Simulation summary

| formula | symmetry | system | theory | remark | result |
|---|---|---|---|---|---|
| a-InGaZnO4 (cooling rate 3 K/ps) | - | O atom (bonded to 1 In, 1 Ga and 1 Zn; 2.67 Å from the defect) at interstitial H (charge +1; as a hydroxyl; nearest metals Zn at 2.3 Å, Ga at 2.4 Å, In at 2.5 Å, In at 2.8 Å and Zn at 3.0 Å) | r2SCAN | not checked against measurements; a learned potential made the glass; includes a lasting rearrangement of the glass; without the cell's charged background, about 0.2 eV higher per unit of positive charge; with the core hole its sign may differ | initial-state O 1s binding-energy shift (relative to its element's mean in the defect-free film) -0.03 eV; initial-state O 1s binding-energy shift (relative to the same atom without the defect) 0.18 eV |
| the reaction C2H4* → 2 CH2* on Mo(110) | - | - | r2SCAN+rVV10//rev-vdW-DF2 | not checked against measurements | reaction energy (each species adsorbed separately) -0.20 eV |
| an adlayer of vtms on Cu(111) | - | 1.41 nm² cell, vtms: vinyltrimethylsilane, SiC5H12 | RPBE//rev-vdW-DF2 | not checked against measurements | mean adsorption energy per adsorbate (negative if bound) (0.7 per nm²) 0.57 eV; mean adsorption energy per adsorbate (negative if bound) (1.4 per nm²) 0.60 eV; mean adsorption energy per adsorbate (negative if bound) (2.1 per nm²) 0.69 eV |
| beta-Si3N4 | P6_3/m | Fe_i, spin-polarized, total moment 4 μB at charge state +2 and 3 μB at charge state +1 | DD-r2SCAN | such values missed their lab check | vertical emission energy if radiative (electron capture at charge +2) 4.25 eV; vertical photoionization energy (electron release from charge +1) 5.49 eV; vertical emission energy if radiative (hole capture at charge +1) 1.46 eV; vertical photoionization energy (hole release from charge +2) 2.70 eV |
| gaseous Sn(SH)2 | - | name: bis(sulfanyl)tin | r2SCAN-D4//ωB97X-D3(BJ) | not checked against measurements | vertical ionization energy 8.90 eV; adiabatic ionization energy 8.70 eV; vertical electron affinity 0.87 eV; adiabatic electron affinity 1.21 eV; anion vertical detachment energy 1.54 eV |
| short-circuited Ir/o-HfO2/Ir heterostructure (polar Pca2_1 phase, all layers (111)-oriented) | - | single-domain film of 6 cation layers, sharp interfaces, fcc Ir electrodes strained to the film lattice, P relative to cubic fluorite | r2SCAN+rVV10 | not checked against measurements | out-of-plane polarization in the film's middle as a share of the bulk's 104 % |
| β-Ga2O3 (C2/m) with La on 4.17% of the Ga sites (1.6×10²¹ cm⁻³) | - | periodic array of neutral dopants, site beside 6 O, at the undoped r2SCAN lattice, site symmetry m, no spin-orbit coupling | TASK on r2SCAN geometries | not checked against measurements | shift on doping of the lowest level into which the valence band edge splits -0.067 eV; spectral weight of the lowest level into which the valence band edge splits 8 %; shift on doping of the second-lowest level into which the valence band edge splits 0.004 eV; spectral weight of the second-lowest level into which the valence band edge splits 74 % |
| ScNi2Ga | Fm-3m | r2SCAN structure | HSE06 + Boltzmann transport with a constant mean free path | not checked against measurements | transverse orbital magnetoresistance Δρ/ρ (averaged over three axes, with field times mean free path at 100 T nm) 0.79 %; transverse orbital magnetoresistance Δρ/ρ (averaged over three axes, with field times mean free path at 1000 T nm) 24 %; longitudinal orbital magnetoresistance Δρ/ρ (averaged over three axes, with field times mean free path at 100 T nm) 0.25 %; longitudinal orbital magnetoresistance Δρ/ρ (averaged over three axes, with field times mean free path at 1000 T nm) 7.0 % |
| reaction Ru(CH2CHCHCH)(PhEt)* → Ru(PhEt)* + CH2CHCHCH* on Ru(0001) | - | PhEt: ethylbenzene | harmonic transition-state theory on optB88-vdW//rev-vdW-DF2 | the same calculation in rev-vdW-DF2 missed its lab check on barriers | log10 of the forward rate constant in s⁻¹ (200 °C) 11.3; log10 of the forward rate constant in s⁻¹ (300 °C) 11.6; log10 of the forward rate constant in s⁻¹ (400 °C) 11.8; log10 of the backward rate constant in s⁻¹ (300 °C, per site at unit coverages) 8.5 |
| amorphous In-Ga-Zn oxide (In:Ga:Zn = 4:1:1) | - | O atom (bonded to 4 In; 2.71 Å from the defect) at an O vacancy holding two H (charge 0; as two H on metals; the missing O was bonded to 3 In and 1 Zn; nearest metals In at 2.1 Å, In at 2.1 Å, In at 2.1 Å, In at 3.3 Å and In at 3.8 Å) | r2SCAN | not checked against measurements; a learned potential made the glass; includes a lasting rearrangement of the glass; with the core hole its sign may differ | initial-state O 1s binding-energy shift (relative to its element's mean in the defect-free film) -0.10 eV; initial-state O 1s binding-energy shift (relative to the same atom without the defect) -0.55 eV |
| dissociative attachment process e + PCl2(SH) → Cl + PCl(SH)⁻ in the gas phase | - | - | r2SCAN-D4//ωB97X-D3(BJ) | not checked against measurements | thermochemical threshold energy at 0 K 1.57 eV |
| amorphous mixed oxide of indium, gallium and zinc in the atomic proportions 5:1:6 | - | Ga atom (neighbours O at 1.85, 1.86 and 1.91 Å; H at 1.58 Å; nearest metal In at 2.99 Å; 1.58 Å from the defect) at an O vacancy holding two H (charge +1; as one H on metal and a hydroxyl; the missing O was bonded to 2 In and 1 Ga; nearest metals Ga at 1.9 Å, In at 2.4 Å, In at 2.5 Å, Zn at 3.2 Å and Zn at 3.7 Å) | HSE06 on r2SCAN geometries | a learned potential made the glass; this form is never the stable one in HSE06 | net s spin on the atom (in its PAW sphere) 0.012 electrons; net p spin on the atom (in its PAW sphere) 0.014 electrons; net d spin on the atom (in its PAW sphere) 0.002 electrons |
| β-SiC | - | B_C, chemical potentials referenced to the elemental phases | rev-vdW-DF2 with HSE06 band edges | not checked against measurements | formation energy with Fermi level in mid gap 2.22 eV; most stable charge with Fermi level in mid gap -1 e |
| β-Ga2O3 | C2/m | N_i, minimum-energy configuration at every charge state | HSE06 | not checked against measurements | change in formation energy at a hydrostatic volume change of -1.5% (charge -1, Fermi level at the valence band top) 156 meV; change in formation energy at a hydrostatic volume change of +1.5% (charge -1, Fermi level at the valence band top) -146 meV; change in formation energy at -2% biaxial strain in the (001) plane (charge -1, Fermi level at the valence band top) 170 meV; change in formation energy at +2% biaxial strain in the (001) plane (charge -1, Fermi level at the valence band top) -215 meV; change in formation energy at -1% strain under uniaxial stress along [100] (charge -1, Fermi level at the valence band top) -7 meV; change in formation energy at +1% strain under uniaxial stress along [100] (charge -1, Fermi level at the valence band top) 14 meV |
| gas-phase reaction MoCl5I → MoCl5 + I | - | - | a collision-limit estimate on PBE0-D3(BJ) | not checked against measurements; at the collision or kT/h limit | log10 of an upper bound on the high-pressure rate constant in s⁻¹ (200 °C) 13.0 |
| wurtzite AlN co-doped with Mg (8.33% of cation sites) and Si (8.33% of cation sites) | - | (0001)-oriented film at -1% biaxial strain, single Al40Mg4Si4N48 special quasirandom structure | r2SCAN+rVV10 | not checked against measurements | static permittivity perpendicular to c (at fixed strain) 7.77; static permittivity along c (at fixed strain) 9.14 |
| amorphous indium-gallium oxide (1:5 In:Ga) | - | O atom (bonded to 1 In and 3 Ga; 2.78 Å from the defect) at an O vacancy (charge 0; the missing O was bonded to 1 In and 2 Ga; nearest metals In at 1.5 Å, Ga at 1.8 Å, Ga at 2.5 Å, Ga at 3.4 Å and Ga at 3.7 Å) | LAK on r2SCAN geometries | such values missed their lab check; a learned potential made the glass; the sign means little, as η is near 1 | quadrupole coupling C_Q of ¹⁷O 2.79 MHz |
| a Si dangling bond (backed by three C) with added H near the interface of SiO2 on 4H-SiC(1-100) | - | 0.4 Å into the 4H-SiC from interface 2 | r2SCAN | one site in one model; a lower structure may be missing; the defect moves or rebonds away from this site; the same calculation in HSE06 missed its lab check | binding energy (positive if bound) relative to a free H atom (charge +1 before and after) 1.74 eV |
| Al(111) under 3% of biaxial compression | - | - | r2SCAN+rVV10 | - | work function 4.14 eV |
| rutile cell of 8 TiO2 formula units with 1 Ti replaced with Gd and 1 H inserted interstitially | - | configuration: lowest energy found, geometry: stress-free, space group: P1, axes: ideal rutile with a ≤ b, single domain, 0 K, fixed strain | PBEsol | the same calculation in r2SCAN+rVV10 missed its lab check; the cell is polar, so this may be a frozen ferroelectric's response; undoped rutile TiO2 comes out much too soft | permittivity between fields of ±1 MV/cm (along c) 69.9; polarization induced by 1 MV/cm (along c, in the stiffer sense) 5.94 μC/cm²; energy density stored at 1 MV/cm (along c, in the stiffer sense) 2.91 J/cm³; polarization induced by 1 MV/cm (along c, in the softer sense) 6.27 μC/cm²; energy density stored at 1 MV/cm (along c, in the softer sense) 3.15 J/cm³ |
| amorphous HfO2 with 6.7 OH/nm² | - | reaction O-H* + HfCp(NMe2)3 → O-Hf(C5H5)(NMe2)2* + HNMe2 (HfCp(NMe2)3 = (cyclopentadienyl)tris(dimethylamido)hafnium) at a full inhibitor layer of butyl(dimethylamino)dimethylsilane (bound by SiMe2(nBu)(NMe2) + H* → SiC6H15* + C2H7N; 2.5 per nm²), surface cell area 1.19 nm² | optB88-vdW//r2SCAN+rVV10 | not checked against measurements; from a constrained structure, not a true saddle; one patch of a glass that a learned potential made | transition-state energy (relative to the separated reactants) 5.40 eV; activation barrier (from the adsorbed state) 6.46 eV; shift of the transition-state energy by the inhibitor (inhibited less uninhibited surface, each at its best site) 7.13 eV |
| 2×1-reconstructed Si(100) slab with both atoms of every dimer singly Cl-terminated | - | surface Si atom (bonded to Cl and 2 Si, and to C of the adsorbate; 1.9 Å below the adsorbate-free surface's top heavy atom; one of 2 alike) beside reacted CF2 (inserted into a surface Si-Si bond), surface concentration Γ = 0.85 nm⁻² | r2SCAN ΔSCF on r2SCAN+rVV10 geometries | other products may be lower | core-level Si 2p3/2 binding energy (from the vacuum level of the adsorbate-free surface, calibrated to one measured line) 105.89 eV; core-level Si 2p3/2 binding-energy shift (relative to the substrate's own line) 0.97 eV; initial-state part of the Si 2p3/2 shift (relative to the substrate's own line) 0.52 eV; final-state (screening) part of the Si 2p3/2 shift (relative to the substrate's own line) 0.45 eV |
| amorphous mixed oxide of indium, gallium and zinc in the atomic proportions 2:1:2 | - | 91 O atoms, quenched, defect-free, sample ID 4 | LAK on r2SCAN geometries | such values missed their lab check; a learned potential made the glass | mean size of the quadrupole coupling C_Q of ¹⁷O (over all) 3.16 MHz; mean size of the quadrupole coupling C_Q of ¹⁷O (over the 33 bonded to 3 metals) 4.38 MHz; mean size of the quadrupole coupling C_Q of ¹⁷O (over the 57 bonded to 4 metals) 2.48 MHz |
| α-Al2O3 | R-3c | Zr_Al, charge 0, spin 1/2, about C1 symmetry, nucleus: Al with 6 O at 1.84 to 2.01 Å, 3.5 Å from the atom with the most spin | DD-PBE0 on HSE06 geometries | the isotropic part lacks core polarization | isotropic ²⁷Al hyperfine coupling a 23.7 MHz; axial ²⁷Al hyperfine coupling b (A∥ = a + 2b) 1.39 MHz |
| gaseous Mg(OAc)⁻ | - | singlet, anion of: (acetato)magnesium | ωB97X-D3(BJ) | - | Mg-O distance (center to ligand) 2.226 Å; O-Mg-O angle 60 degrees |
| 2H-WSe2 | - | Cl_Se-V_Se pair, 2H polytype, at the measured lattice, charge -1, atom: W with 1 Cl at 2.45 Å, 4 Se at 2.49 to 2.60 Å and 1 W at 2.78 Å, 2.4 Å from the defect | r2SCAN | - | Bader charge of W (ground state) 0.92 e; change in the Bader charge of W (from the perfect crystal) -0.16 e |
| amorphous mixed oxide of indium, gallium and zinc in the atomic proportions 3:1:2 | - | In atom (neighbours O at 2.07, 2.11, 2.12, 2.20 and 2.37 Å; nearest metal Zn at 3.02 Å; 2.43 Å from the defect) at an O vacancy (charge +1; the missing O was bonded to 4 In; nearest metals In at 1.9 Å, In at 2.2 Å, In at 2.3 Å, In at 2.4 Å and Ga at 3.4 Å) | LAK on r2SCAN geometries | a learned potential made the glass; it may ionize in a larger cell | net s spin on the atom (in its PAW sphere) 0.008 electrons; net p spin on the atom (in its PAW sphere) 0.004 electrons; net d spin on the atom (in its PAW sphere) 0.005 electrons |
| interstitial H in a non-crystalline In-Sn-Zn mixed oxide (In:Sn:Zn = 3:1:2 by moles of metal) | - | 145-atom model no. 4 | r2SCAN | a learned potential made the glass; the activation energy is too high, to judge by measurements | long-range migration barrier from the deepest site (charge +1) 1.06 eV |
| zinc-blende GeSi | - | F_i, ordered model, q = -1, n_def = 1×10²⁰ cm⁻³, without phonon-carrier scattering | PBEsol (partly with r2SCAN force constants) + T-matrix and Boltzmann transport | the same calculation in r2SCAN missed its lab check on dopants that give free carriers; the real, disordered material conducts heat much less well | mean phonon-defect scattering rate from the force-constant change alone (0.5 THz) 0.0048 ns⁻¹; mean phonon-defect scattering rate from the force-constant change alone (1 THz) 0.087 ns⁻¹; mean phonon-defect scattering rate from the force-constant change alone (1.5 THz) 0.58 ns⁻¹; mean phonon-defect scattering rate from the force-constant change alone (2 THz) 5.8 ns⁻¹; mean phonon-defect scattering rate from the force-constant change alone (3 THz) 40 ns⁻¹; mean phonon-defect scattering rate from the force-constant change alone (4 THz) 20 ns⁻¹ |
| amorphous mixed oxide of indium, gallium and zinc in the atomic proportions 3:1:1 | - | In atom (bonded to 6 O; 3.74 Å from the defect) at an O vacancy holding one H (charge -1; as H on metal; the missing O was bonded to 3 In; nearest metals In at 1.8 Å, In at 1.9 Å, In at 2.1 Å, Ga at 3.5 Å and In at 3.7 Å) | LAK on r2SCAN geometries | such values missed their lab check, which had only other elements; a learned potential made the glass; it may ionize in a larger cell; metals trap two of the electrons, and in HSE06 such forms are almost never as stable as charge +1 | quadrupole coupling C_Q of ¹¹⁵In -123 MHz |
| AlN | - | Li_Al-H_i pair, minimum-energy configuration at every charge state | DD-r2SCAN | the spin is unsure; not checked against measurements | lowest principal value of the elastic dipole (positive if it expands the crystal) (charge +1, Fermi level at the valence band top) 5.2 eV; middle principal value of the elastic dipole (positive if it expands the crystal) (charge +1, Fermi level at the valence band top) 5.5 eV; highest principal value of the elastic dipole (positive if it expands the crystal) (charge +1, Fermi level at the valence band top) 15.4 eV |
| Pt | - | Zr_Pt-V_Pt pair, at the energy minimum of the migration path | RPBE | a rival form or path lies close; the same calculation in PBEsol missed its lab check | lowest principal value of the elastic dipole (positive if it expands the crystal) -4.0 eV; middle principal value of the elastic dipole (positive if it expands the crystal) -3.6 eV; highest principal value of the elastic dipole (positive if it expands the crystal) -3.6 eV |